First-principles data

At the rigid-ion Morse (force field) level, ordered Mg0.75Zn0.25O (P4/mmm) shows a Hill shear modulus of 103.5 GPa, a Young's modulus (Voigt–Reuss–Hill average) of 258.8 GPa and an energy difference ΔE with respect to the R-3m phase of 1.00 meV atom⁻¹.
At the PBE level, cubic SrZrO3 (Pm-3m) shows a calculated density of 5.176 g/cm^3, an average nearest-neighbour interatomic distance of 2.260 Å, a lattice parameter a of 4.175 Å and a ⟨dNN⟩ (Zr site, 6-fold coordination) of 2.087 Å. When SrZrO3 (Pm-3m) is measured, the density is 5.48 g/cm³ (cubic, theoretical density) and a = 4.154 Å (cubic perovskite).